First-principles data

DFT (PBEsol) gives cleavage through a sheet of Ag on Co sites in the (0001) plane of hexagonal Co in #194 (1 Ag per 4 primitive in-plane unit cells (planar density 4.78 × 10¹⁴ cm⁻²), electrically neutral cell, fracture plane between layers initially 1.98 Å apart) (remark: not checked against measurements) a Griffith work of fracture after relaxation (both fracture surfaces together) of 4.04 J/m2.